TlCl3 (C2/m) by r2SCAN+rVV10 => heat of formation -0.94 eV/atom [expt.: formation enthalpy -0.8164 eV/atom (monoclinic, 298 K)]
orthorhombic RuB2, (010) surface, terminated by a half-occupied layer of Ru over B by r2SCAN => scalar surface stress ½ Tr f (positive if tensile) 1.3 N/m
polar orthorhombic HfO2 (Pca2_1, No. 29), Ta_Hf–Sc_Hf pair by PBE0 (remark: some electrons of Sc_Hf–Ta_Hf(-5) may be the host's own; Sc_Hf–Ta_Hf(-5) may not be converged; some electrons of Ta_Hf(-4) may be the host's own) => complex binding energy (Sc_Hf^{-} + Ta_Hf^{4-} → (Sc_Hf–Ta_Hf)^{5-}, positive means attraction) -0.50 eV
R-Nb2O5 (C2/m), interstitial H, in the growth that favours it most by r2SCAN with HSE06 band edges (remark: further charges may be stable) => formation energy ΔE_f with the Fermi level at the center of the bandgap -0.64 eV
hexagonal Ca6MnN5 (P6_3/mcm, No. 193), (10-11) surface, terminated by N over Ca and MnN, from the bulk band edges by r2SCAN => ionization energy 2.71 eV
cubic BeTe (F-43m, No. 216), V_Te by r2SCAN with HSE06 band edges (remark: further charges may be stable) => luminescence band width at 300 K for capture of a hole by the defect with charge 0 0.47 eV
tetragonal NpCu4Al8 (I4/mmm, No. 139), (101) surface, terminated by Al over Cu2Al2 and, on the other side, terminated by Al over NpCu2Al2 by r2SCAN => avg. surface energy γ_s 1.37 J/m², average of the principal surface stresses (mean of both faces, tension positive) 1.7 N/m
monoclinic La2Zr2O7 (C2/m, No. 12), H_i by HSE06 => transition level (+/-) above E_v 4.01 eV, transition level (+/-) below E_c 1.63 eV